Relaxed structures from a DFT study of gaseous BMe2Ph; name: dimethyl(phenyl)borane

They can include metastable forms and fragments. An ion may have rearranged or come apart. Learned potentials proposed many of the starting structures.

The neutral form of BMe2Ph (1 B, 8 C and 11 H atoms, singlet), relaxed in ωB97X-D3(BJ):
20
pbc="F F F"
B -0.229 -1.225 0.6
C 0.635 -2.489 0.222
H 1.654 -2.279 -0.136
H 0.106 -3.002 -0.605
H 0.692 -3.223 1.042
C -1.363 -1.401 1.684
H -0.892 -1.219 2.67
H -2.21 -0.704 1.604
H -1.752 -2.431 1.723
C 0.939 0.302 -1.15
C 1.167 1.533 -1.765
C 0.499 2.671 -1.309
C -0.401 2.571 -0.245
C -0.634 1.331 0.35
C 0.031 0.167 -0.082
H 1.475 -0.578 -1.514
H 1.871 1.608 -2.599
H 0.681 3.64 -1.784
H -0.924 3.461 0.115
H -1.347 1.268 1.177

The cation of BMe2Ph (1 B, 8 C and 11 H atoms, charge +1, doublet), relaxed in ωB97X-D3(BJ):
20
pbc="F F F"
B -0.237 -1.246 0.614
C 1.004 -2.119 1
H 1.939 -1.57 1.182
H 1.182 -2.772 0.121
H 0.788 -2.792 1.843
C -1.719 -1.675 0.876
H -1.973 -1.261 1.873
H -2.46 -1.272 0.171
H -1.827 -2.767 0.957
C 0.18 0.23 -1.501
C 0.409 1.442 -2.097
C 0.493 2.614 -1.291
C 0.344 2.55 0.125
C 0.116 1.338 0.723
C 0.024 0.136 -0.07
H 0.111 -0.679 -2.106
H 0.529 1.524 -3.18
H 0.676 3.582 -1.768
H 0.415 3.466 0.717
H 0.003 1.271 1.809

The anion of BMe2Ph (1 B, 8 C and 11 H atoms, charge -1, doublet), relaxed in ωB97X-D3(BJ):
20
pbc="F F F"
B -0.138 -0.617 -1.189
C 0.712 -0.211 -2.498
H 1.414 0.627 -2.358
H 0.042 0.065 -3.338
H 1.306 -1.071 -2.869
C -1.166 -1.834 -1.438
H -0.634 -2.737 -1.799
H -1.893 -1.584 -2.238
H -1.753 -2.138 -0.555
C 0.942 1.169 0.375
C 1.082 1.802 1.597
C 0.314 1.415 2.723
C -0.604 0.351 2.546
C -0.746 -0.285 1.325
C 0.017 0.076 0.146
H 1.563 1.514 -0.46
H 1.805 2.623 1.695
H 0.425 1.917 3.689
H -1.217 0.021 3.395
H -1.473 -1.102 1.25

The neutral form of BMePh (1 B, 7 C and 8 H atoms, doublet), relaxed in ωB97X-D3(BJ):
16
pbc="F F F"
B 1.819 0.639 -0.088
C 2.878 -0.188 -0.871
H 2.888 0.215 -1.902
H 3.903 -0.071 -0.488
H 2.648 -1.266 -0.948
C -0.279 -0.834 -0.31
C -1.634 -1.089 -0.106
C -2.422 -0.149 0.564
C -1.857 1.042 1.027
C -0.5 1.289 0.82
C 0.317 0.36 0.147
H 0.333 -1.575 -0.835
H -2.081 -2.02 -0.467
H -3.486 -0.347 0.726
H -2.477 1.775 1.551
H -0.052 2.219 1.181

The cation of BMePh (1 B, 7 C and 8 H atoms, charge +1, singlet), relaxed in ωB97X-D3(BJ):
16
pbc="F F F"
B 0.02 1.466 0.808
C 0.02 2.785 1.504
H -0.432 3.54 0.832
H 1.045 3.111 1.751
H -0.589 2.744 2.425
C -0.382 0.13 -1.253
C -0.391 -1.092 -1.908
C -0.017 -2.252 -1.217
C 0.372 -2.21 0.128
C 0.388 -0.999 0.802
C 0.008 0.187 0.114
H -0.675 1.039 -1.786
H -0.691 -1.149 -2.956
H -0.028 -3.213 -1.741
H 0.663 -3.128 0.645
H 0.69 -0.96 1.852

The anion of BMePh (1 B, 7 C and 8 H atoms, charge -1, singlet), relaxed in ωB97X-D3(BJ):
16
pbc="F F F"
B 2.027 -0.17 0.492
C 2.688 0.151 -0.921
H 2.341 1.159 -1.242
H 3.787 0.131 -0.984
H 2.282 -0.559 -1.677
C -0.301 -1.265 0.138
C -1.692 -1.216 0.088
C -2.384 -0.024 0.351
C -1.632 1.122 0.654
C -0.241 1.075 0.705
C 0.487 -0.121 0.449
H 0.205 -2.22 -0.05
H -2.253 -2.127 -0.156
H -3.478 0.01 0.324
H -2.146 2.069 0.859
H 0.312 1.985 0.968
